Simulation summary

| formula | space group | case | method | remark | result |
|---|---|---|---|---|---|
| TaRe₂Ga | No. 123 | - | r²SCAN+SOC | - | DOS within ~0.2 eV of EF 0.752 states/eV per atom |
| ZnGaSnBi₃ | No. 44 | same cell size and shape as ZnGaSnSb₃ | PBEsol | - | DOS within ~0.2 eV of EF 0.107 states/eV per atom |
| U₂Rh₂Sn | No. 127 | (001) in-plane biaxial strain of +4.5% | PBEsol | doubtful: the average over energy may be far from the value at the Fermi level itself, and can even change the other way | DOS within ~0.2 eV of EF 2.166 states/eV per atom |
| rock-salt LaS | Fm-3m | - | r²SCAN+SOC | - | DOS within ~0.2 eV of EF 0.527 states/eV per atom |
| TiTaCo3Ag | R3m | - | HISS | - | DOS within ~0.2 eV of EF 0.364 states/eV per atom; spin polarisation of the electronic states near the Fermi level 36.93 %; largest on-site spin moment 2.019 Bohr magnetons |
| Pb₂Ge₃C | No. 156 | - | mBEEF | - | DOS within ~0.2 eV of EF 0.188 states/eV per atom |
| ordered Ge₀.₅Si₃.₅C | No. 160 | (112̄0) in-plane biaxial strain of -0.5% | PBEsol | - | DOS within ~0.2 eV of EF 0.109 states/eV per atom; energy difference ΔE with respect to the unstrained lattice 0.614 meV atom⁻¹; average in-plane stress (σxx + σyy)/2 (tensile > 0) -1.211 GPa |
| NbNi2Sn | Fm-3m | - | LDA | - | DOS within ~0.2 eV of EF 0.576 states/eV per atom; ⟨vF⟩ 4.065 10⁵ m/s; Hill shear modulus 43.85 GPa; polycrystalline Young's modulus (Hill) 122.9 GPa; elastic stiffness coefficient c11 227.3 GPa; elastic stiffness coefficient c12 195.8 GPa |